According to HSE06, KRbSnCl₆ in No. 156 (remark: doubtful: the cell and its end members may not have kept one structure) has an energy relative to the composition-weighted average of Rb₂SnCl₆ and K₂SnCl₆ in their P3̄m1 forms of -0.099 meV/atom.